{"compound": "AgGa6", "space_group": "P4/mmm", "method": "DFT-LDA", "density of states within about 0.4 eV of the Fermi level [states/eV per atom]": 0.363}
{"compound": "ilmenite-type magnesium metagermanate", "space_group": "R-3, No. 148", "system": "substitutional Ru impurity at the Ge site, doped with 25% ruthenium", "method": "PBEsol+DMFT", "largest lasting moment of a d shell in the paramagnet [μB]": 1.754, "largest instantaneous moment of a d shell [μB]": 2.083}
{"compound": "Ni5V (110)", "space_group": "C2/m, No. 12", "system": "6.3 Å thick", "method": "r2SCAN meta-GGA", "density of states within about 0.2 eV of the Fermi level [states/eV per atom]": 1.048}
{"compound": "Pb3SnS2Se2", "space_group": "P4/mmm", "method": "PET-OMat-S (machine-learned potential)", "lowest optical phonon at the zone centre (negative if imaginary) [cm⁻¹]": -80.92}
{"compound": "Ni3La4Sb8", "space_group": "Fmm2, No. 42", "system": "substitutional Ga impurity at the Sb site (site 3 of 3), substituted fraction x = 1/16", "method": "HSE06 hybrid DFT", "substitution energy [eV]": 0.8}
{"compound": "GaB4As4Sb", "space_group": "I-4", "method": "HSE06 hybrid DFT", "calculated band gap [eV]": 1.6}
{"compound": "Co12NbTa3", "space_group": "Cmmm, No. 65", "system": "neutral Co vacancy (site 4 of 4), 32-atom simulation cell", "method": "r2SCAN meta-GGA", "density of states within about 0.4 eV of the Fermi level [states/eV per atom]": 0.914}
{"compound": "RuCa2H6 (111)", "space_group": "Fm-3m, No. 225", "system": "4.1 Å thick", "method": "DFT (PBEsol)", "ionization potential [eV]": 3.9}
{"compound": "GaCoTi2", "space_group": "P4/mmm, No. 123", "method": "HSE06 hybrid DFT", "density of states within about 0.2 eV of the Fermi level [states/eV per atom]": 0.491, "mean Fermi velocity [10⁵ m/s]": 2.026}
{"compound": "Pb4Sr2Te3Se3", "space_group": "C2/m, No. 12", "method": "PET-OMat-S (machine-learned potential)", "transverse speed of sound in a polycrystal [km/s]": 1.769, "elastic Debye temperature [K]": 181.9}
{"compound": "Ru2TaTi", "space_group": "Cmmm, No. 65", "system": "neutral Ru vacancy (8-fold site), 24-site supercell, all Δμ = 0 relative to the elemental phases", "method": "AM05", "remark": "doubtful: it includes the strain energy of another functional's geometry", "defect formation energy [eV]": 2.0}
{"compound": "MgCd3STe3", "space_group": "R3m", "method": "HSE06 hybrid DFT", "calculated widest gap near the Fermi level [eV]": 1.341, "calculated gap between filled and empty levels [eV]": 1.341}